formula, space group, system, theory, energy of formation [eV per atom], experiment
CNCl, Pmmn, -, HSE06+D3, 0.35, -
PICl6, No. 1, -, PBE+D3, -0.56, -
MnFeF5·2H2O, No. 74, -, r²SCAN+U, -2.01, -
Sr2CaWO6, P21/c, -, HSE06, -2.84, -
HBr3, No. 4, -, r²SCAN+rVV10, -0.12, -
(C3H3N3)2(I2), P-1, -, r2SCAN, 0.19, -
ZrAgZn, No. 194, -, PBEsol, -0.23, -
La4Fe2As3O4, No. 139, -, r2SCAN, -2.36, -
ScPtP, No. 62, -, r2SCAN, -1.35, -
ZrPtSn, No. 189, -, r2SCAN, -0.89, -
Mg7Zr3As4Se6, No. 160, spin polarization neglected, r²SCAN+rVV10, -1.35, -
HfPt8, No. 139, -, r2SCAN, -0.56, -
Ra7Ba2Bi2S6, No. 44, -, r²SCAN+rVV10, -1.84, -
Ac2MnMoO6, No. 2, -, r²SCAN+U, -2.96, -
fluorite-type nickel disilicide, -, -, PBE, -0.35, formation enthalpy = -86.5 kJ/mol (298 K)
Cs2AgSbF11, No. 1, -, r2SCAN, -2.25, -
Ag2HgSnSe4, Pmn21, -, PBE, -0.24, -
Si4C12ClF15, No. 1, -, r²SCAN+rVV10, -2.04, -
copper(I) telluride (Cu2Te), No. 166, -, rev-vdW-DF2, -0.01, "Cu2Te (phase not stated): formation enthalpy = -10 kcal/mol, or -0.145 eV/atom (298 K)"
Sr2Rh3Ag, R-3m, -, PBEsol, -0.20, -
Li3Al3O2(CN2)4, P-3m1, -, r2SCAN, -1.02, -
samarium manganite (SmMnO3), No. 62, -, r²SCAN+U, -3.01, -
MgMn2P2, P4mm, -, r²SCAN+rVV10, -0.57, -
La2NH3, No. 160, -, r2SCAN, -0.97, -
SrPtSi3, No. 107, -, r2SCAN, -0.69, -
K2PdSe2, No. 71, -, r²SCAN+rVV10, -1.05, -
calcium carbonate (CaCO3), No. 15, -, r2SCAN, -2.42, "CaCO3 (marble (calcite), R-3c): formation enthalpy = -1207 kJ/mol (298 K)"
LiEu2ZnIn2, P-6m2, -, r2SCAN, -0.40, -
Na5LiO3, No. 164, -, r2SCAN, -1.43, -
Cs2AgAlC6, No. 8, -, r2SCAN, 0.32, -
BaTeF8, No. 82, -, r2SCAN, -2.66, -
ThCoAl, No. 12, -, r2SCAN, -0.43, -